Computed values

[PBEsol ΔSCF on r2SCAN+rVV10 geometries] clean NiAl(110) slab, surface Ni atom (bonded to 6 Al and 4 Ni, and to Cl of the adsorbate; 0.2 Å below the adsorbate-free surface's top heavy atom; one of 2 alike) beside reacted SiCl4 (split into Cl3Si (on Al and Ni) and Cl (on Al and Ni)), θ = 1.08 nm⁻² (remark: its lab check passed, but had no case like this; other products may be lower): Fermi-referenced Ni 2p3/2 XPS binding energy calibrated to a single measured peak = 852.45 eV, ΔBE(Ni 2p3/2) vs. the substrate peak = -0.42 eV
[r2SCAN ΔSCF on r2SCAN+rVV10 geometries] bare (010) surface of NiSi (space group Pnma, b < a and b < c), surface Ni atom (bonded to 5 Si, and to Al of the adsorbate; 0.1 Å below the adsorbate-free surface's top heavy atom) beside reacted AlMe3 (split into C2H6Al (on Ni and Si) and CH3 (on Si)), θ = 0.89 nm⁻² (remark: its lab check passed, but had no case like this; the thin slab distorts; the surface is metastable, as it has a lower form; its calibration, in a metal, may not carry over; other products may be lower): Fermi-referenced Ni 2p3/2 XPS binding energy calibrated to a single measured peak = 853.15 eV